Simulation summary

When SnSi$_{5}$P$_{6}$ [Cm] is calculated with r2SCAN+rVV10, the volume is 21.5 Å³ per atom.
We ran r2SCAN on LaScIn$_{2}$O$_{6}$ [R$\bar{3}$] (remark: without LO-TO splitting) and found that its highest phonon wavenumber at q = 0 (without LO–TO splitting) is 591 cm^-1.